When monoclinic La₂ReOs₂B₅ (C2) is calculated with r²SCAN, the computed band gap in the presence of spin-orbit coupling is 0.00 eV.

We ran r²SCAN on β-ThAs₂ and found that its computed band gap in the presence of spin-orbit coupling is 0.00 eV.

We ran r²SCAN on trigonal NaYCu₂Sb₂ (P3̄m1) and found that its computed band gap in the presence of spin-orbit coupling is 0.00 eV.

We ran r2SCAN+rVV10 on rhombohedral Cs₄NaCe₃Te₈ (R3̄m) and found that its computed band gap in the presence of spin-orbit coupling is 0.00 eV.

We ran r²SCAN on Zr2Co3Sn (P63/mmc) and found that its computed band gap in the presence of spin-orbit coupling is 0.00 eV.

We ran r2SCAN+rVV10 on Y4BiSbSe2 (P2/m) and found that its computed band gap in the presence of spin-orbit coupling is 0.00 eV.

When trigonal PdAu₃In₃Sn₃ (P3m1) is calculated with r²SCAN, the computed band gap in the presence of spin-orbit coupling is 0.00 eV.

We ran HSE on La3PTe2 (P-3m1) and found that its computed band gap in the presence of spin-orbit coupling is 0.00 eV.

We ran r²SCAN on rhombohedral Y₃Ag₃SbS₈ (R3̄m) and found that its computed band gap in the presence of spin-orbit coupling is 0.00 eV.

We ran r²SCAN on Li3Pa2TiSe6 (C2/m) and found that its computed band gap in the presence of spin-orbit coupling is 0.00 eV.

We ran HSE on monoclinic ordered Y₃SnTe₀.₅Se₁.₅ (C2/m) and found that its computed band gap in the presence of spin-orbit coupling is 0.00 eV.

We ran HSE on monoclinic Sb₄O₆I (C2/m) and found that its computed band gap in the presence of spin-orbit coupling is 0.00 eV.

When trigonal YGaI (P3̄m1) is calculated with HSE, the computed band gap in the presence of spin-orbit coupling is 0.00 eV.

We ran r²SCAN on Sr2CaPt (Pnma) and found that its computed band gap in the presence of spin-orbit coupling is 0.00 eV.

We ran r2SCAN+U+rVV10 on Mn3IBr7 (Cm) and found that its computed band gap in the presence of spin-orbit coupling is 0.00 eV.

When tetragonal LuCm(PO₄)₂ (I4̄m2) is calculated with r²SCAN, the computed band gap in the presence of spin-orbit coupling is 3.84 eV.

When cubic Cu₂AgSn (Fm3̄m) is calculated with r²SCAN, the computed band gap in the presence of spin-orbit coupling is 0.00 eV.

We ran r²SCAN on monoclinic BaAuZn₁₁ (C2/m) and found that its computed band gap in the presence of spin-orbit coupling is 0.00 eV.

When InRh3Te5 (P2/m) is calculated with HSE, the computed band gap in the presence of spin-orbit coupling is 0.00 eV.

When triclinic ordered Ba₁.₅Sr₀.₅CaWO₆ (P1) is calculated with HSE, the computed band gap in the presence of spin-orbit coupling is 4.41 eV.

We ran r2SCAN+rVV10 on tetragonal CaLa₄Te₅ (I4/m) and found that its computed band gap in the presence of spin-orbit coupling is 0.00 eV.

We ran r²SCAN on hexagonal Hf₅Sn₃Ge (P6₃/mcm) and found that its computed band gap in the presence of spin-orbit coupling is 0.00 eV.

We ran HSE on tetragonal PdSn₅As₄ (I4/mmm) and found that its computed band gap in the presence of spin-orbit coupling is 0.00 eV.

We ran HSE on monoclinic ordered La₃AsTe₁.₅S₀.₅ (C2/m) and found that its computed band gap in the presence of spin-orbit coupling is 0.00 eV.

When monoclinic Pd₂Te₂Se (P2₁/m) is calculated with HSE, the computed band gap in the presence of spin-orbit coupling is 0.00 eV.

When La8RuRh2Pt (P2/m) is calculated with r²SCAN, the computed band gap in the presence of spin-orbit coupling is 0.00 eV.

When monoclinic Ca₂Pd₂Sn₃ (C2/m) is calculated with r²SCAN, the computed band gap in the presence of spin-orbit coupling is 0.00 eV.

When orthorhombic LaAuGa (Imm2) is calculated with r²SCAN, the computed band gap in the presence of spin-orbit coupling is 0.00 eV.

We ran HSE on monoclinic Sr₂CaIn₂Sb₄ (C2/m) and found that its computed band gap in the presence of spin-orbit coupling is 0.00 eV.

When monoclinic Y₂W₂C₃ (C2/m) is calculated with r²SCAN, the computed band gap in the presence of spin-orbit coupling is 0.00 eV.

When monoclinic ordered AuTe₀.₅S₀.₅ (Cm) is calculated with HSE, the computed band gap in the presence of spin-orbit coupling is 0.00 eV.

We ran r²SCAN on orthorhombic BaPtGe (Pnma) and found that its computed band gap in the presence of spin-orbit coupling is 0.00 eV.